DFT results

| Formula | Case | Method | Remark | Result |
|---|---|---|---|---|
| bare Si0.5Ge0.5(100), with buckled dimers (p(2×2)) | Si atom (bonded to 2 H and 2 I) of intact adsorbed SiH2I2, coverage 0.82 per nm² | HSE06 ΔSCF on r2SCAN+rVV10 geometries | not checked against measurements; one random arrangement of the alloy; at best metastable, as a reacted form is lower; less sure, as electrons probably drifted into a level that the hole pulls down | Si 2p3/2 binding energy shift with respect to Si bound to 2 H and 2 I atoms in gaseous SiH2I2 -1.13 eV |
| Si3N4(0001) (β phase, NH2: 6.0 nm⁻², NH: 6.0 nm⁻²) | Si atom (in C4H13N2Si; bonded to H and 2 N, and to N of the surface) of the adsorbed product of the step N-SiH2(NEt2)* + NH2 → N-SiH(NH2)(NEt2)* + H (earlier: SiH2(NEt2)2 binds at N-H and loses NEt2 as HNEt2), surface concentration Γ = 0.67 nm⁻² | PBEsol ΔSCF on r2SCAN+rVV10 geometries | not checked against measurements; the product may have lower forms | ΔEB(Si 2p3/2) referenced to Si bonded to 2 H and 2 N in gas-phase SiH2(NEt2)2 -1.06 eV |
| adsorbate-free Co (0001) facet | Si atom (in SiH; bonded to H, and to 3 Co of the surface) of the adsorbed product of the step SiH3* → SiH2* + H* (earlier: SiH4 dissociates at its bond to H), surface concentration Γ = 1.19 nm⁻² | r2SCAN ΔSCF on r2SCAN+rVV10 geometries | not checked against measurements; the product may have lower forms | shift in Si 2p3/2 core ionisation energy (binding energy plus adsorbate-free surface work function) relative to silicon attached to 4 H in SiH4 gas -2.82 eV; initial-state Si 2p3/2 binding energy shift (vs. Si bound to 4 H in gaseous SiH4, work function of the adsorbate-free surface added) 1.31 eV; final-state (FS) term of the Si 2p3/2 CLS (ref. Si bound to 4 H in SiH4 gas, adsorbate-free surface WF added) -4.13 eV |
| pristine C54 TiSi2(001) | Si atom (bonded to 3 H and N, and to Ti of the surface) of intact adsorbed SiH3(NiPr2), surface concentration Γ = 0.64 nm⁻² | PBEsol ΔSCF on r2SCAN+rVV10 geometries | not checked against measurements; the thin slab distorts; the surface is metastable, as it has a lower form; a bond of the surface opens | ΔBE(Si 2p3/2) vs. Si bonded to 3 H and N in SiH3(NiPr2)(g) (adsorbate-free surface work function added) -2.26 eV |